According to DFT (LDA), a free-standing 2D crystal of AlTaTe4 (#10) (1 layer) (remark: doubtful: it includes the strain energy of another functional's geometry) has an energy of formation of -0.2 eV/atom.

According to PET-OMAD-S (machine-learned potential), low-temperature covellite (copper(II) sulphide) has an energy of formation of -0.3 eV/atom. In the lab, CuS (hexagonal, P63/mmc) shows a formation enthalpy of -53 kJ/mol, or -0.275 eV/atom.

At the DFT-r2SCAN level, HfSnS4 (P-421m) shows an energy of formation of -1.0 eV/atom.

At the DFT-r2SCAN level, TaTiZnSi (Fmmm) (remark: doubtful: it includes the strain energy of another functional's geometry) shows an energy of formation of -0.3 eV/atom.

According to DFT-PBEsol, Cu2Ti3TeP6O24 (R3) has an energy of formation of -2.2 eV/atom.

At the MACE-MPA-0 (machine-learned potential) level, BaCd2Sb2 (P-3m1) shows an energy of formation of -0.6 eV/atom.

At the DFT-r2SCAN level, dilithium carbonate (#12) shows an energy of formation of -2.0 eV/atom. Experimentally, Li2CO3 (C2/c) has a formation enthalpy of -1215.9 kJ/mol (298 K).

At the DFT-r2SCAN level, TaNbMoWAs8 (Cm) shows an energy of formation of -0.4 eV/atom.

According to SevenNet-0 (machine-learned potential), GeTiO4 (Cmmm) has an energy of formation of -2.4 eV/atom.

At the MACE-MPA-0 (machine-learned potential) level, ScAl2N3 (Cc) shows an energy of formation of -1.5 eV/atom.

According to DFT-PBEsol, ScHfRu2 (P4/mmm) (remark: doubtful: it includes the strain energy of another functional's geometry) has an energy of formation of -0.7 eV/atom.

According to DFT-PBE, TaNb2C3 (#71) has an energy of formation of -0.6 eV/atom.